First-principles data

PBEsol+U run on NiCO3 [R-3c], no spin (remark: doubtful: it includes the strain energy of another functional's geometry) finished: E − E(FM start) = 2261 meV per Ni atom
DFT-PBE run on L10 NiPt [P4/mmm], no spin (remark: doubtful: it includes the strain energy of another functional's geometry) finished: E − E(FM start) = 35.36 meV per Ni atom
DFT-r2SCAN run on Pd₂Ni₅ [#166], spin-unpolarized (remark: doubtful: it includes the strain energy of another functional's geometry) finished: E − E(FM start) = 153.9 meV per Ni atom
DFT-PBE run on Ag3CdNiSe4 [P-43m], spins alternating (001) planes (remark: doubtful) finished: E − E(FM start) = 12.27 meV per Ni atom
revPBE run on Pd₂Ni₃ [#12], spin-unpolarized (remark: doubtful: it includes the strain energy of another functional's geometry) finished: E − E(FM start) = 88.04 meV per Ni atom
DFT-PBE run on Ni2SiO4 [Fd-3m], no spin finished: E − E(FM start) = 808.9 meV per Ni atom
LAK run on AuNi₂ [#139], antiferromagnetic order between adjacent (100) planes (remark: doubtful: it includes the strain energy of another functional's geometry) finished: E − E(FM start) = 104.6 meV per Ni atom
BLYP+U run on NiHgF₃ [#221], spin-unpolarized (remark: doubtful: it includes the strain energy of another functional's geometry) finished: E − E(FM start) = 2955 meV per Ni atom
TPSS run on Li3Ni4NbO8 [C2/m], no spin (remark: doubtful: it includes the strain energy of another functional's geometry) finished: E − E(FM start) = 200.3 meV per Ni atom
DFT (LDA) run on NiWO4 [Cmmm], spins alternating (110) planes (remark: doubtful: it includes the strain energy of another functional's geometry) finished: E − E(FM start) = -11.77 meV per Ni atom
DFT-r2SCAN run on Ni₄SiPd₃ [#6], spin-unpolarized (remark: doubtful: it includes the strain energy of another functional's geometry) finished: E − E(FM start) = 23.38 meV per Ni atom
DFT (LDA) run on Pd₃Ni₄ [#160], spin-unpolarized (remark: doubtful: it includes the strain energy of another functional's geometry) finished: E − E(FM start) = 51.40 meV per Ni atom
PBE+U run on Zn₂Ni₃O₅ [#166], spin-unpolarized (remark: doubtful: it includes the strain energy of another functional's geometry) finished: E − E(FM start) = 2360 meV per Ni atom
DFT-PBEsol run on ZnNi2O4 [Fd-3m], no spin finished: E − E(FM start) = 82.02 meV per Ni atom
PW91+U run on ZnCdNi₄O₈ [#216], spin-unpolarized finished: E − E(FM start) = 930.7 meV per Ni atom
DFT-PBEsol run on MgNi2O4 [Fd-3m], no spin finished: E − E(FM start) = 121.6 meV per Ni atom
PW91 run on Ni [Fm-3m], spins alternating (001) planes (remark: doubtful: it includes the strain energy of another functional's geometry) finished: E − E(FM start) = 56.72 meV per Ni atom
PBEsol+U run on SrMgNi₄O₈ [#119], antiferromagnetic order between adjacent (110) planes (remark: doubtful: it includes the strain energy of another functional's geometry) finished: E − E(FM start) = -68.45 meV per Ni atom